DFT results

Task: estimate the r2SCAN+U result for the bismuth iron scandium oxide Bi₂FeScO₆ (space group Pc, No. 7).
Answer: net magnetic moment 0.00 μB/atom

Q: What does r2SCAN give for the lithium calcium scandium oxide Li₂Ca₆Sc₄O₁₁ (space group Pmmm, No. 47) (remark: the magnetic order is undecided)?
A: The net magnetic moment is 0.08 μB/atom.

Q: What does r2SCAN give for the strontium calcium magnesium telluride Sr₆Ca₂MgTe₉ (space group P-3m1, No. 164)?
A: The net magnetic moment is 0.00 μB/atom.

Q: What does r2SCAN+rVV10 give for the silver tin phosphide Ag₃Sn₅P₆ (space group I-43m, No. 217)?
A: The net magnetic moment is 0.00 μB/atom.

Q: What does r2SCAN give for ZnB12C2 (space group Imma)?
A: The net magnetic moment is 0.00 μB/atom.

Task: estimate the r2SCAN+U result for the hafnium titanium oxide HfTiO₄ (space group Cmmm, No. 65).
Answer: net magnetic moment 0.00 μB/atom

Q: What does r2SCAN+rVV10 give for Na2MgSi (space group P63/mmc)?
A: The net magnetic moment is 0.00 μB/atom.

Q: What does r2SCAN+rVV10 give for Tl₂GeS₄ (space group P-1, No. 2)?
A: The net magnetic moment is 0.00 μB/atom.

Task: estimate the r2SCAN+U result for KVTeO6 (space group Ima2).
Answer: net magnetic moment 0.00 μB/atom

Q: What does r2SCAN+rVV10 give for Sb₂Te₂Se (space group P-3m1, No. 164)?
A: The net magnetic moment is 0.00 μB/atom.

Task: estimate the r2SCAN result for the aluminum silicide Al₈Si (space group I4/mmm, No. 139).
Answer: net magnetic moment 0.00 μB/atom

Task: estimate the r2SCAN+rVV10 result for Ge₄Te₃Se (space group R-3m, No. 166).
Answer: net magnetic moment 0.00 μB/atom